* Hf2TiNi (110) (No. 123), 6.6 Å thick layer: SG4 workfunction 3.85 eV
* CaV2O5 (No. 59): HSE06 (remark: not the ground state; doubtful) calculated max. energy gap near EF 3.124 eV
* Ba2Ru2AsPF2 (No. 74): PBEsol formation energy referenced to the P4/nmm phases of BaRuPF and BaRuAsF -0.880 meV/atom
* Ca3Cu2Ni2As4 (No. 164), Ca-site Hf (HfCa) (next to 6 As and 6 Cu), 1 out of 9: HSE06 density of electronic states g(E) within roughly 0.4 eV on either side of the Fermi level 0.287 states/eV per atom
* SnTiNb2S8 (Cm): HSE12 calculated band-gap energy 0.00 eV
* CaScBi2 (11-20) (No. 166), 12.7 Å thick layer: WC (remark: doubtful: it includes the strain energy of another functional's geometry) surface energy per unit area 0.75 J/m²
* Gd3CuO6 (110) (No. 2), 8.8 Å thick layer: HSE06 (remark: doubtful: the cells may differ in a second way, such as a distortion that only some of them made, so their differences needn't come from the stated change) electron affinity (EA) 4.65 eV
* Sr6Cu5AgZn6 (P-6): PBEsol mean atomic volume 21.8 Å3/atom